The etch step (*N)3Si(NH2) + H2O(g) → (*N)3Si(OH) + NH3(g) (H2O replacing NH2) on amorphous Si$_{3}$N$_{4}$ surface terminated with 4.3 NH$_{2}$ and 4.3 NH per nm² (scission of the 1.72 Å bond at the Si with starting Si-N bonds of 1.72, 1.75, 1.77 and 1.77 Å, in-plane cell area 1.16 nm²) was studied in HSE06-D3(BJ)//r2SCAN+rVV10 (remark: not checked against measurements; its edge-sharing tetrahedra may be unusually reactive; one patch of a glass that a learned potential made; one site of one small amorphous model; the surface is metastable, as it has a lower form), where its reaction energy ΔE$_{r}$ (free reactants → free products) equals -0.49 eV, its energy change on forming the adsorbed products from the separated reactants equals -0.73 eV and its energy required to desorb the volatile reaction product equals 0.24 eV.
Within rev-vdW-DF2, the elementary step CH$_{3}$CO* + * → CH$_{3}$C* + O* on Ru(10$\bar{1}$5) (remark: not checked against measurements) is found to have a reaction energy at infinite separation of the adsorbed species of -0.94 eV.
the surface reaction SiI$_{3}$N(CH$_{3}$)$_{2}$* → N(CH$_{3}$)$_{2}$* + SiI$_{3}$* on the Si termination of TiSi(210) indexed with b < c < a was studied in optB88-vdW//rev-vdW-DF2 (remark: not checked against measurements; an adsorbate has partly split), where its reaction energy at infinite separation of the adsorbed species equals -1.17 eV.
the elementary step CHCHCHC* → CCHCHC* + H* at the N/Ti-terminated (100) surface of TiN was studied in RPBE//rev-vdW-DF2 (remark: not checked against measurements), where its reaction energy at infinite separation of the adsorbed species equals 1.35 eV.
Within RPBE//rev-vdW-DF2, the elementary step NH$_{3}$* → NH$_{2}$* + H* on NH-covered Rh(111) with 7.9 preadsorbed NH per nm² (surface cell area 1.01 nm²) (remark: not checked against measurements; the layer rearranges into a higher form than its reference, and a lower one may exist) is found to have a reaction energy at infinite separation of the adsorbed species of 1.52 eV.
The reaction HfCp(NMe2)3 → C11H22HfN3* + H* (by C-H scission; HfCp(NMe2)3 = (cyclopentadienyl)tris(dimethylamido)hafnium) at a full inhibitor layer of C6H6 (bound by C6H6 → C6H5* + ½ H2; 2.7 per nm²) on clean tungsten (110) surface (1.48 nm² supercell) was studied in optB88-vdW//r2SCAN+rVV10 (remark: not checked against measurements; a product has no bond to the surface, and might desorb), where its reaction energy before product desorption, relative to the separated reactants equals 0.04 eV.
Within optB88-vdW//rev-vdW-DF2, the elementary step CH$_{3}$CH$_{2}$CH$_{3}$* → CH$_{3}$CH$_{2}$CH$_{2}$* + H* at the Al/Rh-terminated (110) surface of RhAl (remark: not checked against measurements) is found to have a reaction energy at infinite separation of the adsorbed species of 0.39 eV.
CCHCHCHC dissociation into CHCHCHC and atomic C on the Al-terminated (001) surface of θ-CuAl$_{2}$ was studied in RPBE//rev-vdW-DF2 (remark: not checked against measurements), where its reaction energy at infinite separation of the adsorbed species equals 0.81 eV.
Within r2SCAN+rVV10//rev-vdW-DF2, CO$_{2}$* → CO* + O* on the Mo/Si-terminated (110) surface of tetragonal MoSi$_{2}$ (remark: not checked against measurements) is found to have a reaction energy at infinite separation of the adsorbed species of -1.25 eV.
Within RPBE//r2SCAN+rVV10, the reaction GeH2* → Ge* + H2(g) (elimination from an adsorbed fragment; the group's H leaves with one of its own H atoms) bridging the two atoms of one dimer (Si and Si) on otherwise clean Si(001)-2×1 (2.36 nm² cell) (remark: not checked against measurements) is found to have a ΔE$_{rxn}$ (separated products) of 0.56 eV.
The ligand transfer F* + BCl3 → Cl* + BFCl2, which hands Cl to a top Al atom (originally bonded to 5 F) on surface site with coordination number 5 on α-AlF$_{3}$(01$\bar{1}$2) (1.92 nm² surface cell) was studied in HSE06-D3(BJ)//r2SCAN+rVV10 (remark: not checked against measurements; the ligand ends on another atom), where its reaction energy ΔE = E(separated products) − E(separated reactants) equals -0.29 eV and its energy of the desorbed gaseous product relative to its adsorbed state equals 0.18 eV.
the reaction NH* + O* → OH* + N* on Si-terminated MnP-type RhSi(011) (axes b < a < c) was studied in RPBE//rev-vdW-DF2 (remark: not checked against measurements), where its reaction energy at infinite separation of the adsorbed species equals -0.60 eV.
Within rev-vdW-DF2, the conversion of an adsorbed C6 ring into an adsorbed C6 chain on the Si termination of NbSi$_{2}$(10$\bar{1}$2) (chain-C6: a chain of bare carbon atoms, ring-C6: a ring of bare carbon atoms) (remark: not checked against measurements; the surface itself rearranges) is found to have a reaction energy at infinite separation of the adsorbed species of -0.93 eV.
Within RPBE//rev-vdW-DF2, the decomposition step of surface-bound cyclic C(CHCH)CCHCHCH to cyclic C(CCH)CCHCHCH plus adsorbed H on Ir(211) (remark: not checked against measurements) is found to have a reaction energy at infinite separation of the adsorbed species of -0.30 eV.
the reaction Mo((CH3)3CN)2(N(CH3)2)(NH2)* + H* → Mo((CH3)3CN)2(NH2)* + HN(CH3)2* on Mo/N-terminated β-Mo2N(001) was studied in rev-vdW-DF2 (remark: this method puts whole depositions too far uphill; the program warned about an electronic state), where its reaction energy at infinite separation of the adsorbed species equals 0.72 eV.
The reaction [C6H6N]* + GaMe3 → Me* + [C6H6N]GaMe2 (GaMe3 = trimethylgallium) at a full inhibitor layer of aniline (bound by aniline + OH* → C6H6N* + H2O; 4.5 per nm²), less one molecule per cell, on amorphous Al2O3 with 7.2 OH per nm² (1.11 nm² cell) was studied in HSE06-D3(BJ)//r2SCAN+rVV10 (remark: not checked against measurements; one patch of a glass that a learned potential made; the slab has a lower form), where its reaction energy before product desorption, relative to the separated reactants equals 0.40 eV and its net reaction energy with reactants and products at infinite separation equals 0.79 eV.